Computed values

r²SCAN gives TiRuSi (Pnma) (remark: doubtful: the average over energy may be far from the value at the Fermi level itself, and can even change the other way) a DOS within ~0.4 eV of EF of 0.441 states/eV per atom.

In experiments on MoSe2 (2H, P63/mmc), the band gap is 1.1 eV (bulk, indirect). SCAN gives molybdenum(IV) selenide (P42/mnm) a calculated energy gap of 0.0 eV.

r²SCAN predicts that ScVTa2O8 (P2) (-1.5% biaxial strain in the (001) plane) has an a-axis length of 4.652 Å, a length of lattice vector b of 5.577 Å, a cell length c of 5.162 Å, a volumetric mass density of 7.263 g/cc, a mean nearest-neighbor separation of 1.946 Å and a d_min(O–first shell) of 1.881 Å.

Measurements on SrRuO3 (perovskite, Pnma) at ambient pressure find an ordered moment of 1.4 μB (for Ru, neutron diffraction). LDA predicts that SrRuO3 (I4/mcm) (at 4.5 GPa) has a DOS within ~0.2 eV of EF of 0.743 states/eV per atom, a spin polarisation near the Fermi level of -10.53 % and a highest spin moment of any atom of 0.801 μ_B.

r²SCAN gives CsLaGe2O6 (P4/mmm) an a-axis length of 3.937 Å, a cell length c of 7.726 Å, a volumetric mass density of 7.116 g/cc and a mean nearest-neighbor separation of 2.100 Å.

MGGAC predicts that zirconium triselenide (Cmcm) (-2% biaxial strain parallel to (010)) has a calculated min. direct gap of 0.937 eV.

PET-MAD-S 1.6 (machine-learned potential) predicts that Sr2Au6Ge (Fm-3m) has a mean atomic volume of 22 Å³/atom.

PET-OMat-S (machine-learned potential) gives PdFeCo6 (Cmmm) a lowest zone-center optical phonon frequency (negative if imaginary) of 87.86 cm⁻¹.

r²SCAN gives ScZr8 (P6/mmm) an a-axis length of 8.708 Å, a cell length c of 3.164 Å, a volumetric mass density of 6.192 g/cc and a mean nearest-neighbor separation of 2.963 Å.

HSEsol+SOC gives Cs2ZnSi (Cmcm) (-2% biaxial strain parallel to (001)) a calculated energy gap of 1.0 eV.

HSE06 gives LaPdAl (Pnma) a DOS within ~0.4 eV of EF of 0.320 states/eV per atom.

PET-OMat-S (machine-learned potential) predicts that FeAu (Pm-3m) (remark: not the ground state) has a total energy with respect to the P4/mmm structure of 80.79 meV per atom.

LDA predicts that Al2SSeTe (P1) (P1 order with 62% unlike pairs) (remark: doubtful: it includes the strain energy of another functional's geometry) has a total-energy difference E − E(ordered Cm) of -11.48 meV per atom.

HSE06 predicts that an ultrathin sheet of ordered W0.5Mo0.5O3 has a calculated min. direct gap of 3.509 eV.

r²SCAN gives Ru2Co5Ni (I4/mmm) a DOS within ~0.2 eV of EF of 0.887 states/eV per atom, a spin polarisation near the Fermi level of -39.14 % and a highest spin moment of any atom of 1.919 μ_B.

HSE06+D3 gives C7BrF4N (Pna21) (at 3 GPa) a calculated min. direct gap of 4.051 eV and an orientationally averaged effective hole mass (harmonic average) of 2.212 m_e.

HSE03 gives SrCa3MgIn3 (R-3m) (R-3m ordering, 25% unlike pairs) (remark: doubtful: it includes the strain energy of another functional's geometry) an energy per atom referenced to the R3m-ordered phase with 50% unlike pairs of 1.115 meV per atom.

evGW0@r2SCAN gives InSiO3 (P-31m) (-2% strain applied along the [1-100] axis) a calculated min. direct gap of 4.681 eV.

HSE06 gives ZrNbPd12Sb2 (I4/mmm) (uniaxial [100] strain of +1.6%, laterally clamped) a calculated energy gap of 0.0 eV.

HISS+SOC gives CsRbPdC2 (P3m1) a lowest zone-center optical phonon frequency (negative if imaginary) of 34.72 cm⁻¹.

EAM (force field) predicts that PtTi (P4/mmm) has a total energy with respect to the P213 structure of -106.3 meV per atom.

LDA predicts that Sn2TeO5 (P-421c) has a me* of 2.95 m_e.

HSE06 predicts that Mg2CdZnTe4 (Cm) has an a-axis length of 16.79 Å, a length of lattice vector b of 4.522 Å, a cell length c of 7.840 Å, a volumetric mass density of 4.650 g/cc, a mean nearest-neighbor separation of 2.736 Å and an angle β between the conventional lattice vectors a and c of 117.8 °.

PBEsol predicts that CsRb2CdF5 (Immm) has a mean atomic volume of 21 Å³/atom.